DFT results

α-cristobalite SiO2(101) with 4.9 single silanols per nm², C atom (in C6H20HfLaN3O2; bonded to 3 H and N; one of 5 alike) of the adsorbed product of the step La-O-H* + Hf(NMe2)4 → La-O-Hf(NMe2)3* + HNMe2 (earlier: LaCp3 binds at O-H and loses Cp as CpH, then H2O replaces the grafted group's Cp with OH, releasing CpH (twice)), coverage 0.61 per nm² by HSE06 ΔSCF on r2SCAN+rVV10 geometries (remark: its lab check passed, but had no case like this; the product may have lower forms) => carbon 1s ionisation energy referred to the adsorbate-free surface's vacuum level after calibration against a single measured line 291.15 eV